Computed values

Calculations on a w-Al₀.₆₇Sc₀.₃₃N(0001) capacitor (Mo(110) electrodes, shorted, V = 0) (8 cation planes thick, ordered alloy with zigzag chains of the rarer cation, bcc Mo strained to fit the film, abrupt single-domain model, with Ta in place of the metal of the electrode's first plane at its top interface, polarized toward the top interface) with r2SCAN+rVV10 (remark: not checked against measurements) yield an electric field across the film thickness (negative when opposing the polarisation) of 2.4 MV/cm. Calculations on the TiN/Al₀.₆₇Sc₀.₃₃N/TiN stack in short circuit ((0001)-oriented wurtzite film, Ti-terminated (111) electrodes) (8 ML (cation planes), minority cation in zigzag chains, rocksalt TiN strained in-plane to the film, sharp interfaces, single domain, interfacial metal layer of the top electrode replaced by Mo, P pointing away from the top interface) with TASK on r2SCAN+rVV10 geometries (remark: not checked against measurements; the electrode is strained by up to 5.6%; an electrode reconstructed) yield an electric field across the film thickness (negative when opposing the polarisation) of 5.0 MV/cm. With LDA on r2SCAN+rVV10 geometries, we obtain for a zero-bias (short-circuit) capacitor with Ir(110) contacts on both faces of a P42/nmc Hf₀.₅Zr₀.₅O₂(100) layer (8 cation planes thick, ordered alloy, clamped to the polar phase's lattice, pseudocubic indices, fourfold axis in the plane along the polar phase's long axis, fcc Ir strained to fit the film, abrupt single-domain model) (remark: not checked against measurements) an out-of-plane E-field magnitude inside the film of 0.0 MV/cm. With RPBE on r2SCAN+rVV10 geometries, we obtain for a zero-bias junction of FE HfO₂(001) (Pca2_1) with C-terminated TiC(111) on both sides (8 cation planes thick, rock-salt TiC strained to fit the film, single domain, polarization counted from cubic fluorite) (remark: not checked against measurements; an electrode reconstructed; an interface reacted) an electric field across the film thickness (negative when opposing the polarisation) of 6.6 MV/cm. With r2SCAN+rVV10, we obtain for a shorted capacitor of polar (Pca21) ZrO2 (001) between Mo(110) electrodes (8 cation planes thick, bcc Mo strained to fit the film, abrupt single-domain model, polarization counted from cubic fluorite, with 1/2 O added for each outermost cation at its top interface, polarized away from the top interface) (remark: not checked against measurements) an electric field across the film thickness (negative when opposing the polarisation) of 1.1 MV/cm.